Relaxed structures from a DFT study of the etch step (*NH)SiF3 + HF(g) → *NH2 + SiF4(g) (HF breaking the last Si-N back bond) on α-cristobalite SiO2(101) with 4.9 single silanols per nm²

They can include metastable forms, forms that only their symmetry keeps from distorting, and reference structures, such as a clean host or a free molecule. Many lattices were held, and may come from another functional. Learned potentials proposed many of the starting structures, and made any amorphous part.

A slab (3 F, 16 H, 1 N, 63 O and 33 Si atoms), relaxed in r2SCAN+rVV10 with the first 40 atoms held:
116
Lattice="12.8567 0 0 -2.0524 12.6918 0 0 0 25" pbc="T T F"
H 7.08 2.814 6
H 3.353 5.987 6
H -0.375 9.16 6
H 8.755 12.333 6
H 1.73 0.184 6.474
H 10.859 3.357 6.474
H 7.132 6.53 6.474
H 3.405 9.703 6.474
O 5.86 1.102 7.332
O 2.133 4.275 7.332
O 11.262 7.448 7.332
O 7.535 10.621 7.332
Si 6.589 2.542 7.355
Si 2.862 5.715 7.355
Si -0.866 8.888 7.355
Si 8.264 12.061 7.355
Si 2.254 0.295 7.843
O 9.267 0.518 7.774
Si 11.383 3.467 7.843
O 5.539 3.691 7.774
Si 7.656 6.64 7.843
O 1.812 6.864 7.774
Si 3.929 9.813 7.843
O 10.941 10.037 7.774
O 0 2.816 7.898
O 9.129 5.989 7.898
O 5.402 9.162 7.898
O 1.675 12.335 7.898
Si 5.232 0.017 8.345
O 2.383 1.84 8.29
Si 1.505 3.19 8.345
O 11.512 5.013 8.29
Si 10.634 6.363 8.345
O 7.785 8.186 8.29
Si 6.907 9.536 8.345
O 4.058 11.358 8.29
O 7.806 2.577 8.414
O 4.078 5.75 8.414
O 0.351 8.923 8.414
O 9.481 12.096 8.414
Si 9.108 1.72 8.854
O 10.409 2.676 8.864
Si 5.38 4.893 8.852
O 6.681 5.85 8.865
Si 1.651 8.066 8.854
O 2.954 9.022 8.866
Si 10.776 11.237 8.85
O -0.773 12.187 8.868
O 5.232 0.633 9.838
O 1.533 3.831 9.824
O 10.671 7.013 9.818
O 6.929 10.182 9.822
O 10.531 10.657 10.337
O 8.93 1.152 10.356
O 5.196 4.319 10.351
O 1.465 7.496 10.357
O 0.116 2.133 11.238
O 9.213 5.333 11.207
O 5.452 8.535 11.231
Si 4.594 0.427 11.305
Si 0.869 3.569 11.266
Si 9.992 6.753 11.252
Si 6.261 9.939 11.265
O 1.734 11.713 11.335
O 3.598 1.653 11.637
O -0.172 4.761 11.596
O 8.963 7.95 11.585
O 5.262 11.155 11.617
Si 9.419 1.369 11.888
Si 5.681 4.548 11.881
Si 1.93 7.69 11.898
Si 11.045 10.833 11.861
O -0.344 10.182 12.008
O 10.888 0.753 12.134
O 7.151 3.934 12.133
O 3.409 7.095 12.143
O 5.804 6.119 12.239
O 9.535 2.935 12.267
O 2.024 9.25 12.313
O -1.663 12.391 12.261
O 5.784 0.46 12.402
Si 12.444 1.096 12.377
O 2.023 3.617 12.398
Si 8.699 4.311 12.364
O 11.148 6.767 12.384
Si 4.955 7.485 12.37
O 7.422 9.936 12.392
Si 1.167 10.618 12.384
Si -0.395 5.89 12.739
Si 8.736 9.061 12.744
O 8.364 0.597 12.839
Si 3.36 2.787 12.776
O 4.628 3.789 12.843
O 0.883 6.878 12.831
O 10.013 10.05 12.836
Si 5.047 12.28 12.763
O -0.171 1.777 13.837
O 8.93 5.026 13.814
O 5.194 8.166 13.833
O 1.292 11.313 13.846
H 0.733 1.721 14.182
O 3.013 2.125 14.215
H 9.833 4.97 14.161
O -0.758 5.174 14.157
H 6.102 8.109 14.169
O 8.384 8.319 14.151
H 5.07 10.488 14.232
N 4.787 11.467 14.247
H -0.365 4.311 14.335
H 8.72 7.421 14.272
H 3.662 1.535 14.619
H 1.322 10.753 14.628
F 5.281 0.619 15.396
Si 3.992 11.946 15.638
F 2.934 10.877 16.125
F 4.933 12.182 16.875

A slab (17 H, 1 N, 63 O and 32 Si atoms), relaxed in r2SCAN+rVV10 with the first 40 atoms held:
113
Lattice="12.8567 0 0 -2.0524 12.6918 0 0 0 25" pbc="T T F"
H 7.08 2.814 6
H 3.353 5.987 6
H -0.375 9.16 6
H 8.755 12.333 6
H 1.73 0.184 6.474
H 10.859 3.357 6.474
H 7.132 6.53 6.474
H 3.405 9.703 6.474
O 5.86 1.102 7.332
O 2.133 4.275 7.332
O 11.262 7.448 7.332
O 7.535 10.621 7.332
Si 6.589 2.542 7.355
Si 2.862 5.715 7.355
Si -0.866 8.888 7.355
Si 8.264 12.061 7.355
Si 2.254 0.295 7.843
O 9.267 0.518 7.774
Si 11.383 3.467 7.843
O 5.539 3.691 7.774
Si 7.656 6.64 7.843
O 1.812 6.864 7.774
Si 3.929 9.813 7.843
O 10.941 10.037 7.774
O 0 2.816 7.898
O 9.129 5.989 7.898
O 5.402 9.162 7.898
O 1.675 12.335 7.898
Si 5.232 0.017 8.345
O 2.383 1.84 8.29
Si 1.505 3.19 8.345
O 11.512 5.013 8.29
Si 10.634 6.363 8.345
O 7.785 8.186 8.29
Si 6.907 9.536 8.345
O 4.058 11.358 8.29
O 7.806 2.577 8.414
O 4.078 5.75 8.414
O 0.351 8.923 8.414
O 9.481 12.096 8.414
Si 1.646 8.065 8.849
Si 9.105 1.72 8.855
O 10.409 2.674 8.865
Si 5.377 4.892 8.854
O 6.68 5.848 8.867
O 2.956 9.013 8.869
Si 10.784 11.24 8.853
O -0.772 12.197 8.864
O 5.268 0.673 9.813
O 1.545 3.836 9.821
O 10.656 7.003 9.824
O 6.912 10.143 9.845
O 1.398 7.488 10.337
O 8.914 1.154 10.358
O 5.171 4.325 10.355
O 10.62 10.674 10.357
O 0.07 2.161 11.201
O 9.19 5.343 11.235
O 1.831 11.635 11.214
Si 4.615 0.39 11.254
Si 0.864 3.572 11.253
Si 9.988 6.756 11.268
O 5.487 8.495 11.325
Si 6.292 9.905 11.315
O 3.549 1.558 11.588
O -0.154 4.776 11.588
O 8.983 7.97 11.612
O 5.266 11.108 11.665
Si 9.393 1.369 11.893
Si 5.64 4.493 11.896
Si 1.909 7.661 11.861
Si -1.753 10.896 11.89
O 3.376 7 12.007
O 10.867 0.757 12.131
O 7.123 3.899 12.112
O -0.274 10.301 12.143
O 9.511 2.935 12.277
O 5.732 6.046 12.342
O 2.068 9.215 12.269
O -1.65 12.464 12.269
O 5.786 0.457 12.364
Si 12.412 1.141 12.359
O 2.018 3.564 12.389
Si 8.661 4.306 12.369
O 11.153 6.753 12.39
Si 4.889 7.423 12.374
O 7.465 9.923 12.424
Si 1.287 10.627 12.372
Si 3.328 2.679 12.737
Si -0.391 5.883 12.749
O 4.604 3.67 12.832
O 0.882 6.882 12.841
Si 8.81 9.086 12.784
O 10.053 10.119 12.833
Si 5.033 12.264 12.777
O 8.349 0.587 12.851
O -0.221 1.863 13.808
O 8.826 5.008 13.832
O 5.012 8.142 13.834
O 1.571 11.331 13.816
H 2.513 11.315 14.084
H 3.277 1.021 14.237
H 0.681 1.807 14.159
O 2.988 1.939 14.15
H -0.455 4.211 14.236
O -0.723 5.136 14.156
H 9.729 5.059 14.177
H 8.443 7.452 14.25
O 8.694 8.383 14.234
N 4.641 11.486 14.252
H 5.005 10.545 14.363
H 4.802 7.616 14.61
H 4.769 12 15.114

A slab (17 H, 1 N, 63 O and 32 Si atoms), relaxed in r2SCAN+rVV10 with the first 40 atoms held:
113
Lattice="12.8567 0 0 -2.0524 12.6918 0 0 0 25" pbc="T T F"
H 7.08 2.814 6
H 3.353 5.987 6
H -0.375 9.16 6
H 8.755 12.333 6
H 1.73 0.184 6.474
H 10.859 3.357 6.474
H 7.132 6.53 6.474
H 3.405 9.703 6.474
O 5.86 1.102 7.332
O 2.133 4.275 7.332
O 11.262 7.448 7.332
O 7.535 10.621 7.332
Si 6.589 2.542 7.355
Si 2.862 5.715 7.355
Si -0.866 8.888 7.355
Si 8.264 12.061 7.355
Si 2.254 0.295 7.843
O 9.267 0.518 7.774
Si 11.383 3.467 7.843
O 5.539 3.691 7.774
Si 7.656 6.64 7.843
O 1.812 6.864 7.774
Si 3.929 9.813 7.843
O 10.941 10.037 7.774
O 0 2.816 7.898
O 9.129 5.989 7.898
O 5.402 9.162 7.898
O 1.675 12.335 7.898
Si 5.232 0.017 8.345
O 2.383 1.84 8.29
Si 1.505 3.19 8.345
O 11.512 5.013 8.29
Si 10.634 6.363 8.345
O 7.785 8.186 8.29
Si 6.907 9.536 8.345
O 4.058 11.358 8.29
O 7.806 2.577 8.414
O 4.078 5.75 8.414
O 0.351 8.923 8.414
O 9.481 12.096 8.414
Si 9.105 1.72 8.854
O 10.408 2.675 8.866
Si 5.378 4.891 8.854
O 6.681 5.848 8.866
Si 1.651 8.065 8.854
O 2.954 9.02 8.866
Si 10.782 11.239 8.855
O -0.774 12.196 8.866
O 5.254 0.672 9.814
O 1.525 3.832 9.824
O 10.656 7.003 9.824
O 6.903 10.18 9.826
O 8.911 1.151 10.355
O 5.183 4.313 10.351
O 1.456 7.493 10.353
O 10.601 10.671 10.359
Si 4.575 0.423 11.249
O 0.047 2.175 11.228
O 9.169 5.352 11.228
O 5.456 8.512 11.249
O 1.747 11.691 11.22
Si 0.84 3.589 11.258
Si 9.966 6.764 11.257
Si 6.234 9.935 11.272
O 3.54 1.622 11.569
O -0.176 4.802 11.583
O 8.955 7.98 11.577
O 5.205 11.129 11.628
Si 9.367 1.371 11.895
Si 5.639 4.522 11.892
Si 1.914 7.708 11.894
Si 11.057 10.888 11.902
O 10.839 0.765 12.156
O 7.114 3.924 12.155
O 3.383 7.096 12.155
O -0.323 10.303 12.176
O 9.49 2.938 12.269
O 5.752 6.088 12.268
O 2.033 9.274 12.267
O -1.701 12.456 12.28
O 5.741 0.471 12.367
Si 12.386 1.147 12.38
O 1.992 3.602 12.396
Si 8.659 4.318 12.376
O 11.118 6.778 12.394
Si 4.931 7.473 12.387
O 7.407 9.962 12.387
Si 1.233 10.671 12.383
Si 3.314 2.729 12.733
Si -0.412 5.916 12.739
Si 8.727 9.094 12.735
O 8.31 0.589 12.839
O 4.582 3.729 12.831
O 0.853 6.921 12.832
O 10 10.089 12.833
Si 4.988 12.271 12.763
O -0.235 1.855 13.832
O 8.898 5.019 13.831
O 1.516 11.38 13.824
O 5.164 8.148 13.851
O 2.977 1.975 14.139
O -0.76 5.177 14.149
O 8.382 8.353 14.145
H 2.455 11.356 14.101
H 3.281 1.062 14.229
H 0.676 1.815 14.161
H 9.809 4.982 14.158
H 6.08 8.145 14.167
N 4.609 11.479 14.231
H -0.412 4.287 14.28
H 8.726 7.46 14.272
H 4.888 10.506 14.308
H 4.793 11.956 15.104

A slab (17 H, 1 N, 63 O and 32 Si atoms), relaxed in r2SCAN+rVV10 with the first 40 atoms held:
113
Lattice="12.8567 0 0 -2.0524 12.6918 0 0 0 25" pbc="T T F"
H 7.08 2.814 6
H 3.353 5.987 6
H -0.375 9.16 6
H 8.755 12.333 6
H 1.73 0.184 6.474
H 10.859 3.357 6.474
H 7.132 6.53 6.474
H 3.405 9.703 6.474
O 5.86 1.102 7.332
O 2.133 4.275 7.332
O 11.262 7.448 7.332
O 7.535 10.621 7.332
Si 6.589 2.542 7.355
Si 2.862 5.715 7.355
Si -0.866 8.888 7.355
Si 8.264 12.061 7.355
Si 2.254 0.294 7.843
O 9.266 0.518 7.774
Si 11.383 3.467 7.843
O 5.539 3.691 7.774
Si 7.656 6.64 7.843
O 1.812 6.864 7.774
Si 3.929 9.813 7.843
O 10.942 10.037 7.774
O 0 2.816 7.898
O 9.129 5.989 7.898
O 5.402 9.162 7.898
O 1.675 12.335 7.898
Si 5.232 0.017 8.345
O 2.383 1.84 8.29
Si 1.505 3.19 8.345
O 11.512 5.013 8.29
Si 10.634 6.363 8.345
O 7.785 8.186 8.29
Si 6.907 9.536 8.345
O 4.058 11.358 8.29
O 7.806 2.577 8.414
O 4.078 5.75 8.414
O 0.351 8.923 8.414
O 9.48 12.096 8.414
Si 10.776 11.238 8.849
Si 9.109 1.721 8.852
O 10.41 2.678 8.864
Si 5.379 4.892 8.852
O 6.68 5.849 8.865
Si 1.651 8.066 8.854
O 2.954 9.021 8.869
O -0.772 12.188 8.869
O 5.255 0.624 9.842
O 1.538 3.837 9.822
O 10.671 7.021 9.815
O 6.908 10.171 9.83
O 5.195 4.303 10.345
O 10.533 10.661 10.338
O 8.941 1.154 10.354
O 1.448 7.496 10.354
O 0.127 2.134 11.231
O 9.185 5.359 11.194
Si 9.982 6.768 11.245
Si 4.612 0.403 11.303
Si 0.876 3.571 11.264
O 5.432 8.57 11.299
Si 6.243 9.975 11.287
O 1.735 11.696 11.314
O 3.61 1.635 11.614
O -0.167 4.758 11.6
O 8.965 7.974 11.58
O 5.269 11.216 11.619
Si 9.429 1.395 11.88
Si 5.677 4.545 11.874
Si 1.92 7.681 11.893
Si 11.04 10.839 11.862
O -0.353 10.178 12.023
O 10.895 0.771 12.142
O 7.148 3.933 12.135
O 3.392 7.071 12.125
O 9.555 2.967 12.234
O 5.793 6.118 12.208
O 2.018 9.242 12.31
O -1.658 12.397 12.263
O 5.753 0.406 12.443
Si 12.452 1.105 12.374
O 2.034 3.609 12.394
Si 8.694 4.326 12.351
O 11.137 6.762 12.379
Si 4.931 7.474 12.39
O 7.426 9.967 12.394
Si 1.164 10.612 12.365
Si 3.369 2.765 12.75
Si -0.405 5.89 12.737
Si 8.729 9.079 12.742
O 8.375 0.654 12.845
O 4.628 3.775 12.837
O 0.868 6.883 12.833
O 10.01 10.068 12.844
Si 5.075 12.311 12.82
O -0.153 1.787 13.835
O 8.927 5.037 13.803
O 1.31 11.322 13.829
O 5.099 8.064 13.892
H 0.764 1.768 14.147
H 9.835 4.994 14.14
O 3.021 2.061 14.178
O -0.772 5.174 14.156
H 8.672 7.414 14.24
H 6.004 8.202 14.201
O 8.394 8.335 14.152
H -0.391 4.304 14.325
H 3.537 1.283 14.418
N 4.946 11.661 14.372
H 4.283 10.919 14.544
H 1.029 10.812 14.594
H 5.793 11.507 14.899

A slab (17 H, 1 N, 63 O and 32 Si atoms), relaxed in r2SCAN+rVV10 with the first 40 atoms held:
113
Lattice="12.8567 0 0 -2.0524 12.6918 0 0 0 25" pbc="T T F"
H 7.08 2.814 6
H 3.353 5.987 6
H -0.375 9.16 6
H 8.755 12.333 6
H 1.73 0.184 6.474
H 10.859 3.357 6.474
H 7.132 6.53 6.474
H 3.405 9.703 6.474
O 5.86 1.102 7.332
O 2.133 4.275 7.332
O 11.262 7.448 7.332
O 7.535 10.621 7.332
Si 6.589 2.542 7.355
Si 2.862 5.715 7.355
Si -0.866 8.888 7.355
Si 8.264 12.061 7.355
Si 2.254 0.295 7.843
O 9.267 0.518 7.774
Si 11.383 3.467 7.843
O 5.539 3.691 7.774
Si 7.656 6.64 7.843
O 1.812 6.864 7.774
Si 3.929 9.813 7.843
O 10.941 10.037 7.774
O 0 2.816 7.898
O 9.129 5.989 7.898
O 5.402 9.162 7.898
O 1.675 12.335 7.898
Si 5.232 0.017 8.345
O 2.383 1.84 8.29
Si 1.505 3.19 8.345
O 11.512 5.013 8.29
Si 10.634 6.363 8.345
O 7.785 8.186 8.29
Si 6.907 9.536 8.345
O 4.058 11.358 8.29
O 7.806 2.577 8.414
O 4.078 5.75 8.414
O 0.351 8.923 8.414
O 9.481 12.096 8.414
Si 9.106 1.72 8.85
Si 5.38 4.892 8.848
O 10.41 2.675 8.865
O 6.68 5.85 8.866
Si 1.651 8.065 8.856
O 2.954 9.021 8.867
Si 10.777 11.239 8.85
O -0.772 12.19 8.868
O 5.259 0.635 9.835
O 1.544 3.815 9.834
O 10.668 7.018 9.817
O 6.907 10.171 9.829
O 8.914 1.15 10.346
O 5.201 4.294 10.338
O 10.538 10.682 10.348
O 1.455 7.498 10.358
O 0.107 2.116 11.23
O 9.209 5.34 11.202
Si 4.602 0.392 11.283
Si 0.877 3.541 11.273
Si 9.992 6.757 11.252
O 5.437 8.566 11.297
Si 6.244 9.972 11.288
O 1.732 11.684 11.278
O 3.587 1.618 11.594
O -0.149 4.74 11.614
O 8.97 7.956 11.596
O 5.268 11.208 11.628
Si 9.411 1.368 11.871
Si 5.696 4.541 11.86
Si 1.929 7.684 11.899
Si 11.05 10.84 11.874
O -0.339 10.196 12.022
O 10.876 0.724 12.092
O 7.162 3.922 12.126
O 3.402 7.068 12.127
O 9.561 2.937 12.236
O 5.805 6.112 12.191
O 2.029 9.243 12.315
O -1.658 12.397 12.309
O 5.737 0.413 12.428
Si 12.416 1.089 12.365
O 2.023 3.535 12.422
Si 8.711 4.304 12.352
O 11.155 6.753 12.377
Si 4.943 7.469 12.389
O 7.431 9.962 12.393
Si 1.183 10.612 12.373
Si 3.398 2.745 12.739
Si -0.39 5.88 12.743
Si 8.733 9.075 12.746
O 8.364 0.631 12.845
O 4.644 3.768 12.824
O 0.884 6.87 12.834
O 10.016 10.059 12.842
Si 5.047 12.306 12.823
O -0.261 1.801 13.826
O 8.939 5.003 13.81
O 5.13 8.039 13.894
O 1.364 11.221 13.869
H 1.131 12.145 14.016
H 9.85 4.974 14.142
H 0.598 1.693 14.249
O 3.179 1.996 14.18
O -0.757 5.158 14.159
H 6.04 8.167 14.193
O 8.384 8.346 14.16
H -0.426 4.261 14.287
H 8.702 7.442 14.28
N 4.835 11.684 14.375
H 3.998 11.146 14.56
H 3.903 2.049 14.811
H 5.625 11.293 14.867
